First-principles data

r2SCAN with half a core hole predicts that an O atom (of a hydroxyl; neighbours Ga at 1.88 Å (which has 4 O), In at 2.15 Å (5 O); H at 0.966 Å; 0.97 Å from the defect) at interstitial H (charge +1; as a hydroxyl; nearest metals Ga at 2.4 Å, In at 2.6 Å, Zn at 3.2 Å, Zn at 3.4 Å and Ga at 3.8 Å) in amorphous InGaZnO4 of low density (5.24 g/cm³) (1 eV broadening, energy scale calibrated to ZnO's measured peak) (remark: such values missed their lab check; a learned potential made the glass; the structure isn't a minimum in HSE06) has an O K-edge XANES onset energy at σ = 0.25 Mb of 534.46 eV, an E_centroid (O K-edge XAS, 528–548 eV) of 540.62 eV, an O K-edge XANES peak energy (peak 1 of 4) of 536.7 eV, an O K-edge absorption peak energy (2nd of 4 peaks) of 538.5 eV, an energy position of peak 3 of 4 in the O K-edge absorption spectrum of 541.2 eV and an E_peak (O K-edge XAS, peak 4 of 4) of 546.9 eV.